{"compound": "Li5SrMgN3", "space_group": "R3m", "method": "HSE06 hybrid DFT", "calculated bandgap energy [eV]": 2.94}
{"compound": "TiPt2", "space_group": "Cmmm", "method": "DFT (PBE)", "ΔH_f [eV per atom]": -0.87}
{"compound": "La2SeS2", "space_group": "Pnma", "system": "start: r²SCAN", "method": "GW (G0W0@r2SCAN)", "calculated bandgap energy [eV]": 1.71}
{"compound": "vanadium dioxide(M1)", "space_group": "P2_1/c", "method": "r2SCAN+U+rVV10", "ΔH_f [eV per atom]": -2.46, "expt.": "formation enthalpy = -344 kcal/mol for V2O4 (298 K)"}